{"formula": "HfPdCu", "sg": "P4/nmm", "case": "neutral Pd-on-Hf antisite, 24-atom cell, from the pure elements", "xc": "PET-OMAD-S (machine-learned potential)", "formation energy [eV]": 1.39}
{"formula": "BaRhIrSn2", "sg": "P4/nmm", "xc": "r2SCAN+SOC", "density of states within about 0.2 eV of the Fermi level [states/eV per atom]": 0.670}
{"formula": "MgZrNi₂Bi₂", "sg": "I4̄2d, tetragonal", "xc": "PET-OMat-S (machine-learned potential)", "remark": "without LO-TO splitting", "highest zone-center phonon [cm-1]": 230}
{"formula": "Mg2Pt5Sb", "sg": "Pbam", "case": "Pb substituting for Sb, 1 in 4", "xc": "r2SCAN+rVV10+SOC", "density of states within about 0.4 eV of the Fermi level [states/eV per atom]": 0.323}
{"formula": "RbTlC₂O₆", "sg": "R3̄, rhombohedral", "case": "neutral vacant C site (Va_C), 30-atom cell, chemical potentials of the pure elements", "xc": "SevenNet-0 (machine-learned potential)", "formation energy [eV]": 5.47}
{"formula": "(100)-oriented In₆P₅As surface", "sg": "C2, monoclinic", "case": "12.5 Å thick layer", "xc": "HSE06", "calculated smallest direct gap [eV]": 1.629}
{"formula": "Mn₂GeI₆", "sg": "P3̄1m, trigonal", "case": "atomically thin sheet, 2-layer", "xc": "LDA+U", "remark": "not the ground state", "ionization potential [eV]": 6.02}
{"formula": "SnPtO4", "case": "Ge substituting for Sn in a sheet, 16.7% Ge", "xc": "r2SCAN", "ionization potential [eV]": 7.72}